CrSiS<sub>3</sub> (space group #148) / r²SCAN+rVV10 / net moment 0.0 μB/atom
Nb<sub>2</sub>MnCo<sub>3</sub> (space group #194) / r2SCAN / net moment 0.0 μB/atom
Y<sub>2</sub>CuTe (space group #63) / HSE06 / net moment 0.0 μB/atom
rocksalt indium monotelluride / r²SCAN+rVV10 / net moment 0.0 μB/atom
KCuSe<sub>4</sub> (space group #19) / r²SCAN+rVV10 / net moment 0.0 μB/atom
AuSbTe (space group C2/m) / r²SCAN+rVV10 / net moment 0.0 μB/atom
β-potassium tetrafluoroargentate(II) / r2SCAN (remark: the magnetic order is undecided) / net moment 0.1 μB/atom
zircon dysprosium vanadate / r²SCAN+rVV10 (remark: 4f moments left out) / net moment 0.0 μB/atom
La<sub>2</sub>HfN<sub>3</sub> (space group #71) / r2SCAN / net moment 0.0 μB/atom
La6BiO12 (space group R-3) / r2SCAN / net moment 0.1 μB/atom
Ba<sub>2</sub>YFe<sub>3</sub>O<sub>8</sub> (space group #123) / r2SCAN / net moment 0.0 μB/atom
La<sub>11</sub>Rh<sub>4</sub>Ga<sub>9</sub> (space group #65) / r2SCAN / net moment 0.0 μB/atom